{"compound": "(1 1 0) InNiPdY surface", "space_group": "F-43m", "system": "t_film = 9.3 Å", "method": "HSEsol+SOC", "remark": "doubtful: it includes the strain energy of another functional's geometry", "surface energy γ [J/m²]": 1.15}
{"compound": "MgCdTe2", "space_group": "R3m", "system": "(11-20) surface, 6.9 Å film", "method": "PET-OMat-S (machine-learned potential)", "surface energy γ [J/m²]": 0.27}
{"compound": "Ca2Cu2PAs", "space_group": "P-6m2", "system": "(11-20) surface, 6.1 Å film", "method": "r²SCAN", "surface energy γ [J/m²]": 1.20}
{"compound": "(11-20) PbCdEu surface", "space_group": "P6_3mc", "system": "t_film = 5.0 Å", "method": "PET-OMat-S (machine-learned potential)", "surface energy γ [J/m²]": 0.57}